DFT results

[HSE06 hybrid DFT] P_In defect close to the pseudomorphic In₀.₅Ga₀.₅As-on-InP(001) interface, 3.8 Å deep in InP, measured from interface 1, 4-fold coordinated by P (remark: one site in one model; shallow levels aren't counted): stable charge state q at EF = EV (In₀.₅Ga₀.₅As) = 2 e, most stable defect charge when the Fermi energy is at the bottom of the In₀.₅Ga₀.₅As conduction band = 1 e
[TASK] an O vacancy near the interface of Al2O3 on In0.5Ga0.5As(110), 2.5 Å into the amorphous Al2O3 from interface 2, the lower (110) face of In0.5Ga0.5As against Al2O3, at a site bonded to 3 Al (remark: one site in one model; shallow levels aren't counted; includes a wider rearrangement of the stack; a lower structure may be missing): stable charge state q at EF = EV (In₀.₅Ga₀.₅As) = 2 e, most stable defect charge when the Fermi energy is at the bottom of the In₀.₅Ga₀.₅As conduction band = 0.00 e